gas-phase dissociative ionization e⁻ + GaMe(dmae) → GaMe + dmae⁺ (rearranged) + 2 e⁻, dmae: 2-dimethylaminoethoxo by r²SCAN-D4//ωB97X-D3(BJ) (remark: not checked against measurements) -> thermochemical threshold energy at 0 K 7.97 eV
gas-phase dissociative electron attachment e⁻ + SnMe2(tBu) → SnMe(tBu) + CH3⁻ by ωB97M-V//ωB97X-D3(BJ) (remark: not checked against measurements) -> thermochemical threshold energy at 0 K 1.70 eV
the gas-phase dissociative electron attachment e⁻ + RuF2 → RuF + F⁻ by CCSD(T)//ωB97X-D3(BJ) (remark: not checked against measurements) -> thermochemical threshold energy at 0 K 2.00 eV
gas-phase ion-pair formation e⁻ + NbMe4 → NbMe3⁺ + CH3⁻ + e⁻ by r²SCAN-D4//ωB97X-D3(BJ) (remark: not checked against measurements) -> thermochemical threshold energy at 0 K 9.13 eV
the gas-phase dissociative ionization e⁻ + WH2F2 → WHF2 + H⁺ + 2 e⁻ by B2GP-PLYP-D3(BJ)//ωB97X-D3(BJ) (remark: not checked against measurements; a ground state's spin is unsure) -> thermochemical threshold energy at 0 K 16.50 eV
gas-phase DI channel e⁻ + Co(O)H → 2e⁻ + CoH⁺ + O by B2GP-PLYP-D3(BJ)//ωB97X-D3(BJ) (remark: not checked against measurements) -> thermochemical threshold energy at 0 K 12.13 eV
Rh(N2)⁻ formation through loss of neutral CO in DEA to gaseous Rh(CO)(N2) by r²SCAN-D4//ωB97X-D3(BJ) (remark: not checked against measurements) -> thermochemical threshold energy at 0 K 1.17 eV
gas-phase dissociative ionization e⁻ + YCl2(SMe) → YCl2⁺ + SMe + 2 e⁻ by PBE0-D3(BJ)//ωB97X-D3(BJ) (remark: not checked against measurements) -> thermochemical threshold energy at 0 K 10.26 eV
gas-phase dissociative electron attachment e⁻ + PhSH → C6H5S (SMILES [S]c1ccccc1) + H⁻, parent molecule: benzenethiol by CCSD(T)//ωB97X-D3(BJ) (remark: not checked against measurements) -> thermochemical threshold energy at 0 K 2.69 eV
gas-phase dissociative ionization e⁻ + Si(OH)2(OMe) → Si(OH)2 + OCH3⁺ (rearranged) + 2 e⁻ by r²SCAN-D4//ωB97X-D3(BJ) (remark: not checked against measurements) -> thermochemical threshold energy at 0 K 10.37 eV
gas-phase dissociative ionization e⁻ + Ir(hfac) → Ir⁺ + hfac + 2 e⁻, hfac: hexafluoroacetylacetonato by r²SCAN-D4//ωB97X-D3(BJ) (remark: not checked against measurements; includes a large, rough spin-orbit shift; a ground state's spin is unsure) -> thermochemical threshold energy at 0 K 12.59 eV
gas-phase dissociative electron attachment e⁻ + GeEt3Cl → GeEt3 + Cl⁻ by B2GP-PLYP-D3(BJ)//ωB97X-D3(BJ) (remark: not checked against measurements) -> thermochemical threshold energy at 0 K 1.00 eV
gas-phase dissociative ionization e⁻ + Rh(MeCp)(CO)2 → Rh(CO)2 + MeCp⁺ + 2 e⁻ by PBE0-D3(BJ)//ωB97X-D3(BJ) (remark: not checked against measurements; a ground state's spin is unsure) -> thermochemical threshold energy at 0 K 11.54 eV
the gas-phase dissociative ionization e⁻ + AlCpCl2 → AlCpCl + Cl⁺ + 2 e⁻ by r²SCAN-D4//ωB97X-D3(BJ) (remark: not checked against measurements) -> thermochemical threshold energy at 0 K 17.78 eV
gas-phase dissociative electron attachment e⁻ + Ge(OH)(OiPr) → Ge(OH)⁻ + OiPr by CCSD(T)//ωB97X-D3(BJ) (remark: not checked against measurements) -> thermochemical threshold energy at 0 K 3.56 eV
gas-phase electron-impact dissociative ionization PO + e⁻ → P⁺ + O + 2e⁻ by r²SCAN-D4//ωB97X-D3(BJ) (remark: not checked against measurements) -> thermochemical threshold energy at 0 K 16.70 eV
the gas-phase dissociative ionization e⁻ + CuCp(PH3) → Cu(PH3)⁺ + Cp + 2 e⁻ by PBE0-D3(BJ)//ωB97X-D3(BJ) (remark: not checked against measurements) -> thermochemical threshold energy at 0 K 9.36 eV
dissociative (e,2e) ionization of gas-phase Mo(CO)(PH3) to CO⁺ and neutral Mo(PH3) by CCSD(T)//ωB97X-D3(BJ) (remark: not checked against measurements; some of this molecule's thresholds have a large triples correction; a ground state's spin is unsure; a species has a lower, rearranged form; the neutral has a lower form) -> thermochemical threshold energy at 0 K 15.33 eV
electron-attachment-induced cleavage of vapor-phase SOBr2 into neutral SBr2 and the atomic oxygen anion by PBE0-D3(BJ)//ωB97X-D3(BJ) (remark: not checked against measurements) -> thermochemical threshold energy at 0 K 2.87 eV
the gas-phase ion-pair formation e⁻ + AlCl2(NCO) → AlCl2⁺ + NCO⁻ + e⁻ by PBE0-D3(BJ)//ωB97X-D3(BJ) (remark: not checked against measurements) -> thermochemical threshold energy at 0 K 9.55 eV
appearance of H⁺ from gaseous GeH3I under electron impact (co-products: GeH2I + 2 e⁻) by B2GP-PLYP-D3(BJ)//ωB97X-D3(BJ) (remark: not checked against measurements) -> thermochemical threshold energy at 0 K 16.94 eV
the gas-phase dissociative electron attachment e⁻ + AlMe3(py) → AlMe2(py) + CH3⁻, py: pyridine by ωB97M-V//ωB97X-D3(BJ) (remark: not checked against measurements) -> thermochemical threshold energy at 0 K 3.08 eV
gas-phase DI channel e⁻ + RhI2 → 2e⁻ + RhI⁺ + I by r²SCAN-D4//ωB97X-D3(BJ) (remark: not checked against measurements; includes a large, rough spin-orbit shift; a ground state's spin is unsure) -> thermochemical threshold energy at 0 K 10.50 eV
gas-phase dissociative ionization e⁻ + MeNHNH2 → N2H3 + CH3⁺ + 2 e⁻, parent molecule: methylhydrazine by r²SCAN-D4//ωB97X-D3(BJ) -> thermochemical threshold energy at 0 K 12.54 eV